Calculated properties

formula  space group  case  theory  remark  result
interstitial O2 in amorphous InGaZnO_x (In:Ga:Zn = 3:2:1)  -  located by a void, where at net charge 0 it sits as triplet molecular O2, one end forming a 2.50 Å In–O bond and the other O free of metal bonds, electron chemical potential at the CBM, referred to gaseous O2  DD-PBE0  a learned potential made the glass; not checked against measurements, and a related check on crystals missed; without dispersion; one site in one model  formation energy in charge state 0 1.71 eV; formation energy in charge state -1 0.23 eV; formation energy in charge state -2 -0.58 eV
gas-phase dissociative ionization e⁻ + FeCp(NH2) → Fe(NH2) + Cp⁺ + 2 e⁻  -  -  B2GP-PLYP-D3(BJ)//ωB97X-D3(BJ)  not checked against measurements; a ground state's spin is unsure  thermochemical threshold Eth(0 K) 11.89 eV
monoclinic HfO2  P21/c  F on O's site next to interstitial N, in its lowest form at each charge  HSE06  the pair may not be bound; not checked against measurements  relaxation volume in charge state +3 with the Fermi level at the valence band maximum 6.7 Å^3; relaxation volume for q = +3, EF at the CBM 6.9 Å^3
vanadium on W's site in free-standing monolayer WSe2 (2H) under 2% biaxial compression  -  -  HSE06  a hybrid suits the metal reservoir poorly; not checked against measurements  charge-neutral formation energy with respect to bcc vanadium and bcc tungsten -0.20 eV
ZrN (zirconium(III) nitride)  Fm-3m  O randomly substituted for N, concentration 24% on the nitrogen sublattice, 12.0 per 100 sites overall, frozen ions, orientationally averaged  LDA + Kubo-Greenwood on PBEsol geometries  not checked against measurements  residual resistivity ρ0 21.3 micro-ohm cm; concentration-normalised residual resistivity of the defects 1.8 μΩ cm per % of sites
the coincidence interface of W(001) with TiN(001)  -  matched at 8:9 surface cells, rotated by 45°, TiN strained by -0.2% and -0.2%  r²SCAN+rVV10  the same calculation in r2SCAN missed its lab check; an idealized interface; a lower structure may exist  work of adhesion 3.07 J m-2; W_sep (each side retains its interfacial atoms) 3.15 J m-2
reaction Hf(HN(CH3)2)(N(CH3)2)(NH)* → Hf(N(CH3)2)(NH)* + HN(CH3)2* on Hf/N-terminated HfN(100)  -  -  rev-vdW-DF2  this method missed its lab check; the program warned about an electronic state  barrier height from the adsorbed reactant to the transition state 0.79 eV
2H polytype of WSe2 (P63/mmc) with niobium replacing 12.5% of the tungsten (2.0×10²¹ dopant atoms per cm³)  -  bulk layered host at its undoped r2SCAN+rVV10 lattice constants, regularly spaced neutral dopants, without spin-orbit effects  HSE06 on r²SCAN+rVV10 geometries  not checked against measurements  mean energy of the majority-spin Nb d level in the conduction band (above the valence band edge) 2.87 eV; bottom of the majority-spin Nb d level in the conduction band (above the valence band edge) 2.61 eV; top of the majority-spin Nb d level in the conduction band (above the valence band edge) 3.36 eV; filling of the majority-spin Nb d level in the conduction band 0.0 %; share on Nb of the majority-spin Nb d level in the conduction band 32 %
NH2 adsorbed on Rh(111) precovered with 1.3 (Cp) per nm²  -  1.57 nm² cell  rev-vdW-DF2  -  Bader net charge Q_ads -0.26 e; Δφ on adsorption -0.22 eV; highest unscaled harmonic adsorbate frequency ω_max 3415 cm⁻¹
bixbyite diindium trioxide  Ia-3  In vacancy, charge 0, spin 1/2, on the In site with 6 O at a mean 2.19 Å, about C2 symmetry, nucleus: In with 6 O at 2.11 to 2.22 Å, 4.83 Å from the atom with the most spin, mean of 2 alike  HSE06  the isotropic part lacks core polarization  principal ¹¹⁵In hyperfine coupling constant of smallest magnitude -1.77 MHz; indium-115 hyperfine tensor eigenvalue with the second-largest absolute value -3.65 MHz; largest-magnitude principal value of the ¹¹⁵In hyperfine tensor -3.79 MHz
fluorine incorporated in place of oxygen in an amorphous oxide of In, Ga and Zn in the atomic ratio 2:1:1  -  in place of an O atom that was bonded to Ga at 1.83 and 1.88 Å and In at 2.12 Å, Fermi level at the bottom of the conduction band, with 1/2 F2 and 1/2 O2 as references  HISS  a learned potential made the glass; not checked against measurements; one site in one model  formation energy in charge state +1 0.04 eV; formation energy in charge state -1 1.21 eV
amorphous InGaZnO_x (In/Ga/Zn molar ratio 3/1/2)  -  H atom (neighbours In at 1.89 Å (which has 4 O), In at 1.91 Å (5 O); nearest O at 2.33 and 2.35 Å) at an O vacancy holding one H (charge 0; as H on metal; the missing O was bonded to 3 In and 1 Ga; nearest metals Zn at 1.7 Å, Ga at 1.8 Å, In at 2.5 Å, Zn at 2.9 Å and Zn at 3.5 Å)  LAK on r²SCAN geometries  not checked against measurements; a learned potential made the glass; this form is never the stable one in HSE06  ¹H isotropic hyperfine parameter a 21.3 MHz; principal hyperfine parameter Aii of ¹H (smallest in magnitude) 20.5 MHz; principal value of A(¹H) with the second-largest magnitude 20.7 MHz; principal ¹H hyperfine coupling constant of greatest magnitude 22.5 MHz